Calculated properties

| compound | symmetry | theory | formation energy [eV/atom] |
|---|---|---|---|
| InLi6N3 | Cc | DFT (r2SCAN) | -0.4 |
| MoSeS | P63mc | HSE06+D3 | -0.9 |